First-principles data

rev-vdW-DF2 gives the reaction AlH(CH3)2Br* → Al(CH3)2Br* + H* on Al-terminated Al3Ta(110) (remark: this method puts whole depositions too far uphill) an energy of reaction with all species adsorbed separately of 0.03 eV.
r2SCAN+rVV10 predicts that the reaction [C2H3O2]* + Ru(dmpd)2 → dmpd* + [C2H3O2]Ru(dmpd) (Ru(dmpd)2 = bis(2,4-dimethylpentadienyl)ruthenium) at a full inhibitor layer of acetic acid (bound by AcOH + OH* → C2H3O2* + H2O; 3.4 per nm²), less one molecule per cell, on OH-terminated amorphous SiO2 (4.1 OH nm⁻²) (1.45 nm² cell) (remark: not checked against measurements; one patch of a glass that a learned potential made; the slab has a lower form) has a reaction energy to the fully separated products, referenced to the separated reactants of 1.66 eV.
RPBE//rev-vdW-DF2 predicts that the CH3CH2C(O)CHCCHC* + O* → CH3CHC(O)CHCCHC* + OH* step on the (0001) surface of Ru (remark: not checked against measurements) has an energy of reaction with all species adsorbed separately of 0.69 eV.
RPBE//rev-vdW-DF2 predicts that the loss of one F ligand from Al(N(CH3)2)F2* to form Al(N(CH3)2)F* and F* on Al3Ti(110) with Al termination (remark: this method puts whole depositions too far uphill) has an energy of reaction with all species adsorbed separately of 0.46 eV.
rev-vdW-DF2//r2SCAN+rVV10 gives the reaction [C5H7O2]* + Hf(NMe2)4 → NMe2* + [C5H7O2]Hf(NMe2)3* (Hf(NMe2)4 = tetrakis(dimethylamido)hafnium) at a full inhibitor layer of acetylacetone (enol) (bound by Hacac → C5H7O2* + ½ H2; 2.7 per nm²), less one molecule per cell, on clean copper (111) surface (1.48 nm² cell) (remark: not checked against measurements; a product has no bond to the surface, and might desorb) an adsorbed-product state energy with respect to the isolated reactants of -1.67 eV.
optB88-vdW//r2SCAN+rVV10 predicts that the reaction Mo(C6H6)2 → C12H11Mo* + H* (by C-H scission) at a full inhibitor layer of aniline (bound by aniline → C6H6N* + ½ H2; 2.6 per nm²) on clean molybdenum (110) surface (1.54 nm² cell) (remark: not checked against measurements; a structure isn't fully relaxed; the inhibitors move aside, over an unknown barrier) has an adsorbed-product state energy with respect to the isolated reactants of 0.85 eV.
HSE06-D3(BJ)//r2SCAN+rVV10 predicts that the reaction [C2H3O2]* + Hf(NEtMe)4 → NEtMe* + [C2H3O2]Hf(NEtMe)3 (Hf(NEtMe)4 = tetrakis(ethylmethylamido)hafnium) at a full inhibitor layer of acetic acid (bound by AcOH + NH2* → C2H3O2* + NH3; 4.3 per nm²), less one molecule per cell, on a-Si3N4 surface bearing 4.3 NH2 groups and 4.3 NH groups per nm² (1.16 nm² cell) (remark: not checked against measurements; its edge-sharing tetrahedra may be unusually reactive; one patch of a glass that a learned potential made; the slab has a lower form) has an adsorbed-product state energy with respect to the isolated reactants of -1.65 eV and a reaction energy to the fully separated products, referenced to the separated reactants of -0.68 eV.
rev-vdW-DF2 predicts that the reaction between surface-bound SiF and H that leaves HF and Si adsorbed on a PtSi(011) surface terminated by silicon (Miller indices for b < a < c) (remark: not checked against measurements) has an energy of reaction with all species adsorbed separately of 1.94 eV.
rev-vdW-DF2//r2SCAN+rVV10 gives the reaction HfCl4 → HfCl3* + Cl* at a full inhibitor layer of acetylacetone (enol) (bound by Hacac → C5H7O2* + ½ H2; 2.7 per nm²) on clean cobalt (0001) surface (1.47 nm² cell) (remark: not checked against measurements; the inhibitors move aside, over an unknown barrier) an adsorbed-product state energy with respect to the isolated reactants of -0.70 eV.
optB88-vdW//rev-vdW-DF2 predicts that the surface reaction RhCl2_ads → RhCl_ads + Cl_ads on Rh(211) with 3.7 × 10¹⁴ cm⁻² of preadsorbed Cl (1.07 nm² cell) (remark: this method puts whole depositions too far uphill) has an energy of reaction with all species adsorbed separately of 0.02 eV.
r2SCAN+rVV10 predicts that the reaction Si-CH3 + CH3OH → Si-OCH3 + CH4 of one molecule with one Si-CH3 bond in amorphous organosilicate dielectric (SiCOH) averaging 0.67 methyl groups per silicon atom (simulated as Si27C18O45H54) (mean over 3 typical bonds) (remark: this method missed its lab check on reaction energies; the glass is a bond-switching model) has a reaction energy (relative to the gas-phase molecule and pristine glass, by-product in the gas phase, negative if exothermic) of -1.27 eV.
r2SCAN on r2SCAN+rVV10 geometries predicts that the reaction Si-H + H2O → Si-OH + H2 of one molecule with one Si-H bond in SiN:H (amorphous, H content 20 at.%, model Si44N62H26) (at one 1.48 Å bond picked as typical, with the attacked Si bonded to H at 1.48, N at 1.73, N at 1.74 and N at 1.81 Å, and the leaving H to 1 Si) (remark: the same calculation in r2SCAN+rVV10 missed its lab check on reaction energies; the glass is a bond-switching model) has a reaction energy (relative to the gas-phase molecule and pristine glass, by-product in the gas phase, negative if exothermic) of -0.97 eV.
RPBE//rev-vdW-DF2 gives O atom transfer from adsorbed WO2 to the Si-terminated (112) surface of tetragonal WSi2, leaving WO* (remark: this method puts whole depositions too far uphill; the surface itself rearranges) an energy of reaction with all species adsorbed separately of 0.11 eV.
rev-vdW-DF2//r2SCAN+rVV10 gives the reaction O-H* + HfCl4 → O-HfCl3* + HCl at a full inhibitor layer of acetic acid (bound by AcOH + OH* → C2H3O2* + H2O; 3.9 per nm²), less one molecule per cell, on amorphous Ta2O5 with 4.7 OH per nm² (1.27 nm² cell) (remark: not checked against measurements; one patch of a glass that a learned potential made; other bonds change too; the slab has a lower form) an adsorbed-product state energy with respect to the isolated reactants of -1.55 eV and a reaction energy to the fully separated products, referenced to the separated reactants of -1.18 eV.
r2SCAN+rVV10 predicts that the reaction [C2H5O]* + Mo(PhEt)2 → [C2H5O]Mo(PhEt)* + PhEt (Mo(PhEt)2 = bis(ethylbenzene)molybdenum) at a full inhibitor layer of ethanol (bound by EtOH + OH* → C2H5O* + H2O; 5.4 per nm²), less one molecule per cell, on OH-terminated amorphous Al2O3 (7.2 OH nm⁻²) (1.11 nm² cell) (remark: not checked against measurements; one patch of a glass that a learned potential made; the separated products may be too high; the slab has a lower form) has a reaction energy to the fully separated products, referenced to the separated reactants of 2.03 eV.
HSE06-D3(BJ)//r2SCAN+rVV10 gives the reaction HfCp2Me2 → HfC12H16* (in which its Hf-C bond parts; HfCp2Me2 = bis(cyclopentadienyl)dimethylhafnium) on Mo native oxide, modeled as a-MoO3 with 4.1 OH/nm² (1.46 nm² cell) (remark: not checked against measurements; one patch of a glass that a learned potential made) an adsorbed-product state energy with respect to the isolated reactants of -3.88 eV.